Au2InGaTe4 [I-4]
functional: HSE06 hybrid DFT
computed band gap: 1.54 eV

VSi2O6 [C2/c]
functional: r²SCAN+U
computed band gap: 1.03 eV